BiIn2CuSe2 in I-4m2, #119 was studied in SOGGA, where its second-order elastic constant C44 equals 17.55 GPa, its Poisson's ratio (Hill) equals 0.374, its longitudinal wave velocity of the polycrystalline aggregate equals 3.309 km/s, its vt (polycrystal) equals 1.484 km/s and its ΘD (elastic) equals 164.3 K.

Rb2SF4Br2 in I4/mmm, #139 was studied in SevenNet-l3i5 (machine-learned potential), where its second-order elastic constant C44 equals 2.54 GPa, its Poisson's ratio (Hill) equals 0.363, its longitudinal wave velocity of the polycrystalline aggregate equals 2.436 km/s, its vt (polycrystal) equals 1.131 km/s and its ΘD (elastic) equals 127.1 K.